Computed values

triclinic CuMnPO5 [P-1]
functional: HLE16
maximum site-projected spin moment: 4.076 μB

Pb2GeO4 [I4/mmm], at 16 GPa
functional: HSE
a: 3.727 Å
lattice constant c: 12.35 Å
ρ: 10.66 g cm⁻³
average nearest-neighbor distance ⟨dNN⟩: 2.037 Å
mean first-shell distance at the Pb site: 2.475 Å